## clean germanium (001) surface with a 2×1 reconstruction, reaction SiH3CH3(g) → SiH2CH3* + H* (dissociative adsorption; SiH2CH3 goes to the P atom and H to the Ge atom) at the two atoms of one dimer (bare Ge and bare P), 2.56 nm² cell
r2SCAN+rVV10 results
length of the new Si-P bond in the product: 2.26 Å
length of the new H-Ge bond in the product: 1.55 Å